Calculated properties

r²SCAN+rVV10 predicts that the (112) surface of barium palladium hydride (Ba$_{2}$PdH$_{4}$) (space group I4/mmm, #139) has a surface energy γ of 0.69 J m⁻². r2SCAN predicts that the (0001) surface of titanium tantalum oxide (Ti$_{4}$TaO$_{2}$) (space group P6$_{3}$/mmc, #194) has a surface energy γ of 1.71 J m⁻². r2SCAN predicts that the (061) surface of Ir-Be-Ga-Al compound Ir$_{6}$BeGa$_{4}$Al (space group P2$_{1}$, #4) has a surface energy γ of 1.97 J m⁻². r2SCAN predicts that the (010) surface of Co$_{8}$Cu$_{3}$Si$_{8}$Ti$_{3}$V$_{5}$ (space group Pmm2, #25) (no spin) (remark: may be polar) has a surface energy γ of 2.46 J m⁻². r²SCAN+rVV10 gives the (0001) surface of indium selenide (In$_{2}$Se) (space group P$\bar{3}$m1, #164) a surface energy γ of 0.43 J m⁻². r2SCAN predicts that the (001) surface of α-HfIN has a surface energy γ of 0.03 J m⁻². r2SCAN predicts that the (331) surface of half-Heusler AuSnY (space group F$\bar{4}$3m, #216) (remark: may be polar) has a surface energy γ of 1.39 J m⁻². r²SCAN+rVV10 gives the (010) surface of lithium barium aluminum nitride (LiBaAl$_{3}$N$_{4}$) (space group Cm, #8) a surface energy γ of 1.96 J m⁻². r2SCAN gives the (010) surface of cobalt nickel silicide (Co$_{3}$NiSi$_{4}$) (space group P1, #1) (no spin) a surface energy γ of 1.55 J m⁻². r2SCAN gives the (213) surface of platinum germanide (Pt$_{7}$Ge) (space group I$\bar{4}$2m, #121) a surface energy γ of 1.58 J m⁻². r2SCAN predicts that the (211) surface of La$_{5}$O$_{36}$Sb$_{6}$Ti$_{6}$Y (space group C2, #5) has a surface energy γ of 1.20 J m⁻². r2SCAN predicts that the (120) surface of AlCsO$_{4}$Te (space group Pna2$_{1}$, #33) (remark: perhaps lowered by a distortion) has a surface energy γ of 0.58 J m⁻².